formula	symmetry	case	method	remark	result
O monovacancy next to 2 La substituted for 2 Hf near the interface of amorphous SiO2 capped with amorphous HfO2	-	2.7 Å from interface 1 on the amorphous HfO2 side	HSE06	one site in one model; this method missed its lab check	A_iso(17O) of the atom with the highest spin population, q = +1 -80.1 MHz
hydroxylated monoclinic HfO2(001), with 7.6 bridging OH per nm²	-	O atom (in CHO2; bonded to C; accepting 2 H bonds from O) of reacted HCOOH (split into CHO2 (on Hf) and H (on O)), coverage 0.95 per nm²	PBEsol ΔSCF on r2SCAN+rVV10 geometries	its lab check passed, but had no case like this; other products may be lower	O 1s core-level binding energy (CLBE, from the surface's pre-adsorption vacuum level, aligned to one measured peak) 537.04 eV; O 1s binding energy shift relative to the substrate peak 1.64 eV
inward diffusion of H at the Mo(111) surface	-	the most weakly bound atom of an adsorbed layer of 9.7 H atoms/nm² (5 per cell), with the others left on the surface, from its most stable site on the surface to that up to 2.15 Å deep	RPBE on rescaled rev-vdW-DF2 geometries	not checked against measurements	ZPE-uncorrected overall barrier 1.18 eV
gaseous W(OMe)2	-	name: dimethoxotungsten	binary-encounter-Bethe (BEB) theory on G0W0 levels//ωB97X-D3(BJ)	not checked against measurements; a ground state's spin is unsure	electron-impact ionisation rate coefficient for Maxwellian electrons at kT = 2 eV 2e-15 m³/s; electron-impact ionisation rate coefficient for Maxwellian electrons at kT = 3 eV 8.9e-15 m³/s; electron-impact ionisation rate coefficient for Maxwellian electrons at kT = 5 eV 3.7e-14 m³/s; electron-impact ionisation rate coefficient for Maxwellian electrons at kT = 10 eV 1.4e-13 m³/s
lanthanum silicide LaSi2	I4_1/amd, no. 141	randomly located lanthanum vacancy defects (V_La), 19% of La sites, equivalent to 6.2 per 100 total lattice sites	LDA on PBEsol geometries	from only two cells	N(EF) 0.44 states/(eV atom)
indium gallium oxide (amorphous, 3 In per 1 Ga)	-	In atom (bonded to 6 O; 3.14 Å from the defect) at interstitial H (charge -1; as H on metal; nearest metals In at 1.8 Å, In at 1.9 Å, Ga at 2.8 Å, In at 3.1 Å and In at 3.4 Å)	HSE06 on r2SCAN geometries	such values missed their lab check, which had only other elements; a learned potential made the glass; usually not the lowest form at this charge	¹¹⁵In nuclear quadrupole coupling constant (C_Q) -128 MHz
amorphous In-Ga-Zn oxide (In:Ga:Zn = 10:1:1)	-	O atom (bonded to 3 In; 3.33 Å from the defect) at interstitial H (charge -1; as a hydroxyl; nearest metals In at 2.4 Å, In at 2.7 Å, In at 2.8 Å, Ga at 2.9 Å and In at 3.4 Å)	LAK on r2SCAN geometries	such values missed their lab check; a learned potential made the glass; the structure isn't a minimum in HSE06; it may ionize in a larger cell; metals trap two of the electrons, and in HSE06 such forms are almost never as stable as charge +1; includes a lasting rearrangement of the glass	¹⁷O quadrupole coupling C_Q (eQV_zz/h) 4.90 MHz
wurtzite ZnO	-	substitutional barium impurity at the zinc site (Ba_Zn), uncharged defects, mean over crystal directions	HSE06 (partly with r2SCAN force constants) + T-matrix and Boltzmann transport	the same calculation in r2SCAN missed its lab check; may not be converged in the phonon mesh	lattice thermal conductivity κL (300 K, 1e17 defects/cm³) 54.0 W/m-K; κL at room temperature with 1 × 10¹⁸ defects/cm³ 52.4 W/m-K; κL at room temperature with 1 × 10¹⁹ defects/cm³ 44.7 W/m-K; phonon thermal conductivity at room temperature and a defect density of 1 × 10²⁰ cm⁻³ 28.1 W/m-K; lattice thermal conductivity at room temperature for a defect concentration of 1 × 10²¹ cm⁻³ 10.8 W/m-K
theta-Al2O3	-	fluorine-fluorine pair (F_O–F_O), charge -1, spin 1/2, on the O site with 3 Al at a mean 1.83 Å and the O site with 3 Al at a mean 1.79 Å, about C1 symmetry, nucleus: O with 3 Al at 1.75 to 1.90 Å, 3.06 Å from the atom with the most spin	r2SCAN on HSE06 geometries	-	nuclear quadrupole coupling constant of ¹⁷O 2.55 MHz; net unpaired spin inside the atomic Voronoi polyhedron 0.039 electrons
molybdenum nitride MoN	Pnma, no. 62	indium diffusing by the vacancy mechanism, replacing molybdenum, paired with a molybdenum vacancy, with b < c < a	r2SCAN	this method missed its lab check; the perfect host can distort, which makes this less sure; a structure wasn't relaxed in its final electronic state	diffusion activation energy at constant vacancy concentration 2.25 eV
initially clean monoclinic WO3(001) with 5.5 O per nm² each replaced by 2 Br	-	1.08 nm² supercell	HSE06//r2SCAN+rVV10	a rebuilt layer, which a real surface needn't reach	VBM of the upper half of the slab vs. vacuum -7.49 eV; lowest empty level of the top half of the slab, measured from vacuum -6.09 eV
MgAl2O4 spinel	Fd-3m	interstitial Au	HSE06	a lower state may be missing; spin-orbit coupling matters here, and is left out; less sure for a partly filled d or f shell; a charge may not be stable; an unsure finite-size correction; the carriers may be the host's own; the host's gap may be too narrow; this method missed its lab check	(5+/4+) transition level above the valence band 0.03 eV; (5+/4+) transition level below the conduction band 7.15 eV
bare (0001)-oriented Ru	-	band of the skeletal bend at N bonded to two C and two Ru (mixed with the rock of CH3 bonded to N; skeletal bend at N bonded to two C, Ru and Ti; the higher in wavenumber of 2 such; 2 modes per cell) at the reacting site after the step Ti(NMe2)4 → Ti(NMe2)3* + NMe2*, 1.0 nm² surface cell	rev-vdW-DF2	not checked against measurements; the product may have lower forms	integrated IR absorption intensity per cell, polarised along the surface normal 2.5 km/mol
TaSi2	P6222	N trapped at a vacancy of Ta, N next to 4 Si, including the vacancy's formation, N taken from NH3 with release of H2, removed Ta referred to the pure element	RPBE on rescaled r2SCAN geometries	not checked against measurements	energy of solution ΔE_sol (ZPE not included) 5.02 eV; zero-point-corrected dissolution energy (zero-point term from r²SCAN) 4.61 eV
diamond cubic Si	Fd-3m, no. 227	selenium-zinc pair (Se_Si–Zn_Si), charge +1, spin 1/2, about Cs symmetry, nucleus: Se with 3 Si at 2.44 to 2.45 Å and 1 Zn at 2.62 Å, part of the defect, 3.99 Å from the atom with the most spin	DD-PBE0 on HSE06 geometries	probably depends on the cell's size	net unpaired spin inside the atomic Voronoi polyhedron 0.005 electrons
hexagonal BN	-	carbon-vacancy pair (C_B–Vac_B), at the measured lattice, charge 0, spin 1, about Cs symmetry, nucleus: B with 3 N at 1.39 to 1.47 Å, 3.95 Å from the atom with the most spin	PBEsol on HSE06 geometries	not fully relaxed	a_iso(¹¹B) -4.13 MHz; axial part b of the boron-11 hyperfine tensor (where A∥ = a + 2b) 3.03 MHz; ¹¹B quadrupolar coupling constant CQ 3.08 MHz; net unpaired spin inside the atomic Voronoi polyhedron 0.004 electrons
RuCp2 adsorbed on 4H-SiC(000-1), with one H on each top C atom	-	adsorbed without dissociation, 1.02/nm²	rev-vdW-DF2//r2SCAN+rVV10	not checked against measurements	E_ads (negative for stable adsorption) -0.43 eV
Ni(C2H4)Cl* on Al-terminated Ni2Al3(10-11)	-	-	rev-vdW-DF2	this method missed its lab check; a bond is so stretched that an adsorbate may be little more than its pieces	formation energy (reference phases: Ni(s), CH4(g), HCl(g), H2(g)) -1.11 eV
gaseous SeMe(NiPr2)	-	name: (diisopropylamido)(methyl)selenium	G0W0@ωB97X-D3(BJ)//ωB97X-D3(BJ)	-	binding energy of occupied level 1, counted from the highest, with levels of like energy grouped 8.1 eV; binding energy of occupied level 2, counted from the highest, with levels of like energy grouped 8.2 eV; binding energy of occupied level 3, counted from the highest, with levels of like energy grouped 11.2 eV; binding energy of occupied level 4, counted from the highest, with levels of like energy grouped 11.6 eV; binding energy of occupied level 5, counted from the highest, with levels of like energy grouped 11.9 eV; binding energy of occupied level 6, counted from the highest, with levels of like energy grouped 12.0 eV
zinc-blende GaAs	-	arsenic-magnesium pair (As_Ga–Mg_Ga), charge-state-specific ground-state geometry	r2SCAN	-	minimum principal component of the elastic dipole tensor, charge state +1, Fermi level at the valence band maximum (positive for expansion) 5.2 eV; elastic dipole tensor, middle principal component, q = +1, EF at VBM, positive if the defect expands the lattice 5.7 eV; largest principal value of the elastic dipole tensor in charge state +1 with the Fermi level at the VBM (positive for lattice expansion) 5.8 eV
otherwise H-passivated Ge(001)-2×1 surface	-	reaction GeCl4(g) → GeCl3* + Cl* (dissociative adsorption; GeCl3 goes to the Sn atom and Cl to the Ge atom) at neighbouring atoms of two dimers in one row (bare Ge and bare Sn), 2.56 nm² supercell	transition-state theory on RPBE//r2SCAN+rVV10	r2SCAN+rVV10 missed its lab check on barriers; a lower path may exist	common logarithm of the barrier-crossing frequency per free site, in s⁻¹, from the gas at 1 Torr and 300 °C -3.6; common logarithm of the barrier-crossing frequency per free site, in s⁻¹, from the gas at 1 Torr and 400 °C -2.8; common logarithm of the barrier-crossing frequency per free site, in s⁻¹, from the gas at 1 Torr and 500 °C -2.2
AlN(10-10), with one OH on each top Al and one H on each top N	-	band of the antisymmetric deformation of CH3 bonded to N (12 modes per cell) at the reacting site after the step O-H* + Hf(NMe2)4 → O-Hf(NMe2)3* + HNMe2, 0.9 nm² cell	PBEsol	not checked against measurements; the product may have lower forms	integrated IR absorption intensity per cell, polarised along the surface normal 13 km/mol
intermetallic PtAl2	Fm-3m, no. 225	freestanding nanowire (growth direction [110], diameter 0.56 nm), 6-atom Al4Pt2 repeat unit	r2SCAN	not checked against measurements; partly reconstructed from the ideal cut	energy per atom relative to the bulk crystal at 0 K 1.371 eV/atom; energy relative to bulk, normalised to the nominal surface area (T = 0 K) 1.80 J m-2
amorphous Ga-Zn oxide (Ga:Zn = 2:1)	-	Ga atom (bonded to 4 O at 1.84 to 1.89 Å), defect-free, quenched sample 6	r2SCAN with semicore states	such values missed their lab check; a learned potential made the glass	⁷¹Ga NMR quadrupolar coupling parameter C_Q -16.4 MHz
substitutional C on the Si site near the SiO2/4H-SiC(11-20) interface	-	in 4H-SiC, d = 6.8 Å from interface 1, site CN = 4 (C)	HISS	one site in one model; shallow levels aren't counted	energetically favoured defect charge q throughout the energy gap of 4H-SiC 0.00 e
clean monoclinic ZrO2(-111) surface	-	band of the Hf-Cl stretch of Cl bonded to Hf (one mode per cell) at the reacting site before the step HfCl3* → HfCl2* + Cl* (earlier: HfCl4 dissociates at its bond to Cl), 1.3 nm² surface cell	r2SCAN+rVV10	-	d_avg of the bonds involved in the stretching mode 2.319 Å; Cartesian interatomic force constant along the bond 15.6 eV/Å²
MoH2(NH3)Cp2 adsorbed on Mo/N-terminated β-Mo2N(001)	-	-	rev-vdW-DF2	this method missed its lab check; an adsorbate's ring lies on the surface, and has nearly left its metal	formation energy (reference phases: Mo(s), CH4(g), NH3(g), H2(g)) 7.35 eV
indium zinc oxide (amorphous, 2 In per 1 Zn)	-	O atom (neighbours Zn at 1.95 Å (which has 4 O), Zn at 1.99 Å (4 O), In at 2.14 Å (5 O), In at 2.52 Å (6 O); 3.9 Å from the defect) at an O vacancy (charge +2; the missing O was bonded to 4 In; nearest metals In at 2.3 Å, In at 2.4 Å, In at 2.5 Å, In at 2.8 Å and Zn at 3.4 Å)	LAK on r2SCAN geometries	such values missed their lab check; a learned potential made the glass; the sign means little, as η is near 1	¹⁷O quadrupole coupling C_Q (eQV_zz/h) 1.26 MHz; quadrupolar asymmetry parameter ηQ 0.88
bare bixbyite In2O3(111)	-	ligand transfer O* + SOF2 → O-SOF* + F*, which hands F to a top In atom (originally bonded to 5 O), 1.78 nm² cell	r2SCAN+rVV10	-	TS Bader partial charge on the reacting In atom 2.00 e; TS Bader partial charge on the reacting O atom -1.21 e; TS Bader partial charge on the reacting S atom 2.36 e; TS Bader partial charge on the reacting F atom -0.70 e
Cl at the Σ11 (113)[1-10] symmetric tilt grain boundary in fcc Ag	-	substituting for Ag 2.5 Å from the boundary plane, one solute atom per 0.70 nm²	r2SCAN	this method missed its lab check	segregation energy ΔE_seg from a bulk Ag substitutional site (negative if bound) 0.01 eV
(01-12) CrF3 at the fivefold site	-	reaction Cr* + F* + Sn(acac)2(g) → Cr(acac)* + SnF(acac)(g) at a top Cr atom (originally bonded to 5 F), 1.27 nm² supercell	r2SCAN+rVV10	not checked against measurements	reaction energy of the ligand's uptake -1.79 eV
otherwise Cl-passivated Ge(001)-2×1 surface	-	reaction C2H2(g) → C2H2* (addition to dangling bonds; one C atom bonds to each site) at the two atoms of one dimer (bare Ge and bare Ge), 2.56 nm² supercell	transition-state theory on RPBE//r2SCAN+rVV10	r2SCAN+rVV10 missed its lab check on barriers	common logarithm of the barrier-crossing frequency per free site, in s⁻¹, from the gas at 1 Torr and 400 °C 2.4; common logarithm of the barrier-crossing frequency per free site, in s⁻¹, from the gas at 1 Torr and 500 °C 2.4; log10 of the surface reaction rate constant in s⁻¹, starting from the adsorbed state, at 300 °C 10.5; log10 of the surface reaction rate constant in s⁻¹, starting from the adsorbed state, at 400 °C 10.8